{"formula": "ZrFeCoSi", "sg": "No. 93", "case": "keeping the TiFeCoSi lattice", "xc": "r²SCAN", "density of states within about 0.4 eV of the Fermi level [states/eV per atom]": 0.718}
{"formula": "gahnite (zinc aluminate)", "case": "+1.5% shear deformation between [001] and [110]", "xc": "r²SCAN", "energy relative to the unstrained cell [meV/atom]": 0.998, "shear stress [GPa]": 2.267}
{"formula": "PdFeCo6", "sg": "No. 65", "xc": "LDA", "density of states within about 0.2 eV of the Fermi level [states/eV per atom]": 1.101, "spin polarisation near the Fermi level [%]": -64.22, "largest spin moment on one atom [μB]": 2.627}
{"formula": "ScSiSe3", "sg": "No. 162", "xc": "rVV10", "shear modulus (Hill average) [GPa]": 18.49, "Young's modulus (Hill average) [GPa]": 46.60, "elastic constant C11 [GPa]": 97.86, "elastic constant C12 [GPa]": 24.67, "elastic constant C13 [GPa]": 11.42}
{"formula": "C8H6O2", "sg": "No. 14", "xc": "HSE06+D3(BJ)", "volume [Å³/atom]": 10.3}
{"formula": "C4MnNTe5", "sg": "No. 15", "xc": "rVV10", "formation energy [eV/atom]": 0.80}
{"formula": "iron diselenide", "sg": "No. 12", "xc": "GAM", "remark": "doubtful: the gap is so narrow that the bands may be crossed or inverted", "calculated band gap [eV]": 0.11, "observed": "FeSe2 (orthorhombic, Pnnm): band gap = 1.0 eV"}
{"formula": "Hg4Te2SSe", "sg": "No. 8", "xc": "PET-MAD-S 1.6 (machine-learned potential)", "formation energy [eV/atom]": -0.20}